We ran ωB97M-V//r2SCAN+rVV10 on the reaction O-[C3H9Si]* + Hf(MeCp)2Me(OMe) → O-Hf(MeCp)2(OMe)* + [C3H9Si]Me (Hf(MeCp)2Me(OMe) = methoxo(methyl)bis(methylcyclopentadienyl)hafnium) at a full inhibitor layer of (dimethylamino)trimethylsilane (bound by SiMe3(NMe2) + H* → SiC3H9* + C2H7N; 2.8 per nm²), less one molecule per cell, on amorphous SiO$_{2}$ with 4.1 OH/nm² (1.45 nm² periodic slab model) (remark: not checked against measurements; a spectator ligand has slipped on or left its metal; one patch of a glass that a learned potential made; the slab has a lower form) and found that its adsorbed-product state energy with respect to the isolated reactants is 0.42 eV.

We ran r2SCAN + T-matrix and Boltzmann transport on $\mathrm{La_{Zn}}$ in ZnInGaO$_{4}$ (space group R3m, #160) (ordered host, 1×10²⁰ defects per cm³ in charge state +1, excluding free-carrier scattering) (remark: this method missed its lab check on dopants that give free carriers; the defect's scattering is probably a little low; the real, disordered material conducts heat much less well) and found that its mean defect-induced phonon scattering rate at 0.5 THz is 0.32 ns⁻¹, its mean defect-induced phonon scattering rate at 1 THz is 9.2 ns⁻¹, its mean defect-induced phonon scattering rate at 1.5 THz is 280 ns⁻¹, its mean defect-induced phonon scattering rate at 2 THz is 130 ns⁻¹, its mean defect-induced phonon scattering rate at 3 THz is 80 ns⁻¹ and its mean defect-induced phonon scattering rate at 4 THz is 64 ns⁻¹.